rebonded SB steps on clean Si(001)-(2×1), reaction SiH2Cl2(g) → SiHCl2* + H* (dissociative adsorption) at two neighbouring rebonded atoms at a step's foot (bare Si and bare Si), slab model with a 4.73 nm² lateral cell by rev-vdW-DF2//r2SCAN+rVV10 (remark: not checked against measurements; the steps were kept buckled, though a level form with spins is lower in some methods) -> adsorption energy prior to reaction, negative for binding -0.63 eV
Si0.5Ge0.5(100)-(2×1), with one H on each dimer atom, etch step (*Ge)2(*SiH)GeH + HCl(g) → (*Ge)(*SiH)GeHCl + *GeH (HCl breaking the Ge-Ge back bond), 1.22 nm² cell by RPBE//r2SCAN+rVV10 (remark: not checked against measurements; one random arrangement of the alloy) -> pre-reaction adsorption energy, negative for a bound state 0.14 eV, ΔE$_{rxn}$ (separated reactants → product) 0.46 eV
α-cristobalite SiO$_{2}$(101) slab terminated by 4.9 single Si–OH groups per nm² of surface, etch step (*O)2SiF2 + CF4(g) → (*O)SiF3 + *OCF3 (CF4 breaking the Si-O back bond; once the site has reacted with 1 HF), simulation box with 1.63 nm² in-plane area by RPBE//r2SCAN+rVV10 (remark: not checked against measurements) -> pre-reaction adsorption energy (negative = favorable) 0.19 eV, ΔE (separated reactants → product) 1.26 eV, reaction energy from separated reactants to product at the most favorable site found 0.98 eV
β-Si$_{3}$N$_{4}$(0001) slab capped with 6.0 NH$_{2}$/nm² and 6.0 NH/nm², etch step (*N)2(*NH)Si(OCH3) + HF(g) → (*N)2(*NH)SiF + CH3OH(g) (HF replacing OCH3), simulation box with 1.50 nm² in-plane area by HSE06-D3(BJ)//r2SCAN+rVV10 (remark: not checked against measurements) -> pre-reaction adsorption energy (negative = favorable) -0.65 eV, energy of the separated products relative to the separated reactants -0.42 eV, ΔE$_{rxn}$ from isolated reactants to adsorbed products (before desorption) -0.83 eV, desorption energy of the gas-phase product 0.41 eV